DFT results

ScAlN2 (P3m1, #156), at 5 GPa / PET-OMat-S (machine-learned potential) / mean lattice thermal conductivity at 300 K: 65.24 W/(m K) / lattice thermal conductivity across the c axis at 300 K: 68.35 W/(m K) / lattice thermal conductivity along the c axis at 300 K: 59.02 W/(m K) / mean lattice thermal conductivity at 300 K with a single isotope of each element: 65.27 W/(m K)
CsRb2P (Fm-3m, #225) / SG4 (remark: doubtful) / static permittivity: 28
CaZnC2N4 (R-3m), 2 + 2 superlattice / DFT-r2SCAN / density: 3.087 g/cm³ / mean distance to the nearest neighbour: 1.502 Å / lattice constant a: 3.451 Å / lattice constant c: 58.06 Å / mean distance from Ca to its 6 nearest neighbours: 2.395 Å / mean distance from Zn to its 6 nearest neighbours: 2.252 Å
WTa2Al (P42/mmc) / EAM (force field) / lowest optical phonon at the zone centre (negative if imaginary): 79.94 cm⁻¹